First-principles data

amorphous Al2O3 with 7.2 OH per nm², reaction O-[C4H12NSi]* + Mo(NtBu)2(NMe2)2 → O-Mo(NtBu)2(NMe2)* + [C4H12NSi]NMe2 (Mo(NtBu)2(NMe2)2 = bis(tert-butylimido)bis(dimethylamido)molybdenum) at a full inhibitor layer of bis(dimethylamino)dimethylsilane (bound by SiMe2(NMe2)2 + H* → SiC4H12N* + C2H7N; 1.8 per nm²), 1.11 nm² cell, gas at 10 Pa by transition-state theory on HSE06-D3(BJ)//r²SCAN+rVV10 (remark: not checked against measurements; a higher saddle may lie on the way; an unconfirmed saddle; crowded by its periodic images; one patch of a glass that a learned potential made; the separated products may be too high; the slab has a lower form; with estimated vibrations) -> log10 of the site-normalised net rate (s⁻¹) at 150 °C, parallel reactions not considered -42.1, log10 of the site-normalised net rate (s⁻¹) at 250 °C, parallel reactions not considered -35.3, log10 of the site-normalised net rate (s⁻¹) at 350 °C, parallel reactions not considered -30.7
bare Ru(0001), reaction [C2H3O2]* + HfCp(OMe)3 → OMe* + [C2H3O2]Hf(C5H5)(OMe)2* (HfCp(OMe)3 = (cyclopentadienyl)trimethoxohafnium) at a full inhibitor layer of acetic acid (bound by AcOH → C2H3O2* + ½ H2; 7.6 per nm²), 1.57 nm² cell, gas at 10 Pa by transition-state theory on rev-vdW-DF2//r²SCAN+rVV10 (remark: not checked against measurements; from a constrained structure, not a true saddle; its electronic state is in doubt; the final products' energy is unknown; with estimated vibrations) -> log10 of the site-normalised net rate (s⁻¹) at 150 °C, parallel reactions not considered -64.3, log10 of the site-normalised net rate (s⁻¹) at 250 °C, parallel reactions not considered -53.1, log10 of the site-normalised net rate (s⁻¹) at 350 °C, parallel reactions not considered -45.4
amorphous SiO2 film surface with an areal OH density of 4.1/nm², reaction O-[C3H9Si]* + MoO2Br2 → O-MoO2Br* + [C3H9Si]Br at a full inhibitor layer of (dimethylamino)trimethylsilane (bound by SiMe3(NMe2) + H* → SiC3H9* + C2H7N; 2.8 per nm²), less one molecule per cell,, 1.45 nm² surface unit cell, gas-phase pressure of 10 Pa by transition-state theory on r²SCAN+rVV10 (remark: not checked against measurements; one patch of a glass that a learned potential made; the slab has a lower form; with estimated vibrations) -> log10 of the site-normalised net rate (s⁻¹) at 250 °C, parallel reactions not considered -10.9, log10 of the site-normalised net rate (s⁻¹) at 400 °C, parallel reactions not considered -8.6, log10 of the site-normalised net rate (s⁻¹) at 550 °C, parallel reactions not considered -7.1
Mo(110)-(2×1)-O (0.5 ML, threefold hollow sites), reaction HfCl4 → HfCl3* + Cl*, 1.12 nm² surface unit cell, gas-phase pressure of 10 Pa by transition-state theory on rev-vdW-DF2//r²SCAN+rVV10 (remark: this method missed its lab check on sticking probabilities; an upper limit; no saddle was found) -> log10 of the site-normalised net rate (s⁻¹) at 150 °C, parallel reactions not considered 4.2, log10 of the site-normalised net rate (s⁻¹) at 250 °C, parallel reactions not considered 4.1, log10 of the site-normalised net rate (s⁻¹) at 350 °C, parallel reactions not considered 4.0, log10 of the site-normalised net rate (s⁻¹) at 450 °C, parallel reactions not considered 2.2
wurtzite-type CoO(0001) surface with a bridging OH coverage of 5.7 nm⁻² (model of the native oxide of Co), reaction [C5H7O2]* + MoCl5 → Cl* + [C5H7O2]MoCl4* at a full inhibitor layer of acetylacetone (enol) (bound by Hacac + OH* → C5H7O2* + H2O; 2.8 per nm²), less one molecule per cell,, 1.40 nm² surface unit cell, gas-phase pressure of 10 Pa by transition-state theory on r²SCAN+rVV10 (remark: not checked against measurements; in the adsorbed product the ligand only bridges to the surface; its electronic state is in doubt; other bonds change too; the product can fall back, so it assumes a further step that takes 1 s; with estimated vibrations) -> log10 of the site-normalised net rate (s⁻¹) at 250 °C, parallel reactions not considered -9.8, log10 of the site-normalised net rate (s⁻¹) at 400 °C, parallel reactions not considered -7.5, log10 of the site-normalised net rate (s⁻¹) at 550 °C, parallel reactions not considered -6.0
bare W(110), reaction MoO2Cl2 → MoO2Cl* + Cl* at a full inhibitor layer of acetylacetone (enol) (bound by Hacac → C5H7O2* + ½ H2; 2.7 per nm²), 1.48 nm² cell, gas at 10 Pa by transition-state theory on rev-vdW-DF2//r²SCAN+rVV10 (remark: not checked against measurements; from a constrained structure, not a true saddle; the top may be a constrained point on the way into the layer; with estimated vibrations) -> log10 of the site-normalised net rate (s⁻¹) at 250 °C, parallel reactions not considered -5.4, log10 of the site-normalised net rate (s⁻¹) at 400 °C, parallel reactions not considered -4.3, log10 of the site-normalised net rate (s⁻¹) at 550 °C, parallel reactions not considered -3.6
amorphous Si3N4, surface groups: 4.3 NH2/nm² + 4.3 NH/nm², reaction [C2H3O2]* + HfCp2Cl2 → Cl* + [C2H3O2]Hf(C5H5)2Cl (HfCp2Cl2 = dichlorobis(cyclopentadienyl)hafnium) at a full inhibitor layer of acetic acid (bound by AcOH + NH2* → C2H3O2* + NH3; 4.3 per nm²), 1.16 nm² surface unit cell, gas-phase pressure of 10 Pa by transition-state theory on optB88-vdW//r²SCAN+rVV10 (remark: not checked against measurements; from a constrained structure, not a true saddle; its edge-sharing tetrahedra may be unusually reactive; one patch of a glass that a learned potential made; the slab has a lower form; with estimated vibrations) -> log10 of the site-normalised net rate (s⁻¹) at 150 °C, parallel reactions not considered -19.2, log10 of the site-normalised net rate (s⁻¹) at 250 °C, parallel reactions not considered -16.0, log10 of the site-normalised net rate (s⁻¹) at 350 °C, parallel reactions not considered -13.8
AlN(0001), with NH2 on three in four of the top Al atoms and NH3 on the rest, reaction N-H* + Mo(C6H6)2 → N-Mo(C6H6)(C6H6·H)*, 1.00 nm² cell, gas at 10 Pa by transition-state theory on optB88-vdW//r²SCAN+rVV10 (remark: r2SCAN+rVV10 missed its lab check on sticking probabilities; a lower path may exist; a structure isn't fully relaxed; an upper limit; other bonds change too; the polar slab has an unscreened field; the product can fall back, so it assumes a further step that takes 1 s; with estimated vibrations) -> log10 of the site-normalised net rate (s⁻¹) at 150 °C, parallel reactions not considered -32.8, log10 of the site-normalised net rate (s⁻¹) at 250 °C, parallel reactions not considered -26.9, log10 of the site-normalised net rate (s⁻¹) at 350 °C, parallel reactions not considered -24.5, log10 of the site-normalised net rate (s⁻¹) at 450 °C, parallel reactions not considered -22.9
amorphous Si2N2O (1.7 NH2/nm², 3.4 OH/nm², 3.4 NH/nm²), reaction O-H* + PH3 → O-PH2* + H2, 1.18 nm² surface unit cell, gas-phase pressure of 10 Pa by transition-state theory on ωB97M-V//r²SCAN+rVV10 (remark: r2SCAN+rVV10 missed its lab check on sticking probabilities; its edge-sharing tetrahedra may be unusually reactive; one patch of a glass that a learned potential made; the slab has a lower form; with estimated vibrations) -> log10 of the site-normalised net rate (s⁻¹) at 150 °C, parallel reactions not considered -29.6, log10 of the site-normalised net rate (s⁻¹) at 250 °C, parallel reactions not considered -23.7, log10 of the site-normalised net rate (s⁻¹) at 350 °C, parallel reactions not considered -19.7, log10 of the site-normalised net rate (s⁻¹) at 450 °C, parallel reactions not considered -16.8
disordered RuO2 layer on Ru(0001), with 3.8 OH per nm² (a model of ruthenium's native oxide), reaction O-H* + Ru(tmm)(CO)3 → O-Ru(CO)3(tmm·H)* (Ru(tmm)(CO)3 = tricarbonyl(trimethylenemethane)ruthenium) at a full inhibitor layer of aniline (bound by aniline + OH* → C6H6N* + H2O; 3.8 per nm²), less one molecule per cell,, 1.57 nm² cell, gas at 10 Pa by transition-state theory on rev-vdW-DF2//r²SCAN+rVV10 (remark: not checked against measurements; its electronic state is in doubt; one patch of a glass that a learned potential made; other bonds change too; the product can fall back, so it assumes a further step that takes 1 s; with estimated vibrations) -> log10 of the site-normalised net rate (s⁻¹) at 150 °C, parallel reactions not considered -13.8, log10 of the site-normalised net rate (s⁻¹) at 250 °C, parallel reactions not considered -13.8, log10 of the site-normalised net rate (s⁻¹) at 350 °C, parallel reactions not considered -13.9
TiN (100), bare, reaction MoO2Br2 → MoO2Br2* (between the inhibitors) at a full inhibitor layer of aniline (bound by aniline → C6H6N* + ½ H2; 4.5 per nm²), 1.78 nm² surface unit cell, gas-phase pressure of 10 Pa by transition-state theory on rev-vdW-DF2//r²SCAN+rVV10 (remark: not checked against measurements; from a constrained structure, not a true saddle; its electronic state is in doubt; the top may be a constrained point on the way into the layer; with estimated vibrations) -> log10 of the site-normalised net rate (s⁻¹) at 250 °C, parallel reactions not considered -8.6, log10 of the site-normalised net rate (s⁻¹) at 400 °C, parallel reactions not considered -6.9, log10 of the site-normalised net rate (s⁻¹) at 550 °C, parallel reactions not considered -5.8
amorphous MoO3 with 4.1 OH/nm² (model of the native oxide on Mo), reaction O-H* + HfCl4 → O-HfCl3* + HCl at a full inhibitor layer of aniline (bound by aniline + OH* → C6H6N* + H2O; 2.7 per nm²), 1.46 nm² surface unit cell, gas-phase pressure of 10 Pa by transition-state theory on HSE06-D3(BJ)//r²SCAN+rVV10 (remark: not checked against measurements; a structure isn't fully relaxed; from a constrained structure, not a true saddle; one patch of a glass that a learned potential made; with estimated vibrations) -> log10 of the site-normalised net rate (s⁻¹) at 150 °C, parallel reactions not considered 3.9, log10 of the site-normalised net rate (s⁻¹) at 250 °C, parallel reactions not considered 4.1, log10 of the site-normalised net rate (s⁻¹) at 350 °C, parallel reactions not considered 3.9